When the (11-20) surface of HfNbCN in P-6m2 (5.6 Å film) is calculated with MACE-MPA-0 (machine-learned potential), the surface formation energy is 1.68 J/m2.

When the (11-20) surface plane of trigonal Rb₂SnF₆ (rubidium hexafluorostannate(IV)) in P-3m1 (film 9.3 angstroms in thickness) is calculated with SevenNet-l3i5 (machine-learned potential), the surface formation energy is 0.29 J/m2.

When a rhombohedral Ag₃Au(11-20) slab in R-3m (film 4.3 angstroms in thickness) is calculated with DFT-PBEsol, the surface formation energy is 1.20 J/m2.

We ran DFT-r2SCAN on an orthorhombic MoW(0 1 0) slab in Cmme (film 4.4 angstroms in thickness) (remark: doubtful: it includes the strain energy of another functional's geometry) and found that its surface formation energy is 3.13 J/m2.

We ran DFT (LDA) on a tetragonal LuYN₂(1 1 0) slab in P4/mmm (film 7.1 angstroms in thickness) and found that its surface formation energy is 1.33 J/m2.

We ran PET-OMat-S (machine-learned potential) on a trigonal AlBNP(11-20) slab in P3m1 (film 9.5 angstroms in thickness) and found that its surface formation energy is 1.23 J/m2.

We ran SevenNet-0 (machine-learned potential) on the (010) surface of Ru4CoNiAl6 in Cmmm (18.5 Å film) and found that its surface formation energy is 2.09 J/m2.

When an orthorhombic CdNa(0 1 0) slab in Pmmn (film 13.1 angstroms in thickness) is calculated with DFT-PBEsol, the surface formation energy is 0.29 J/m2.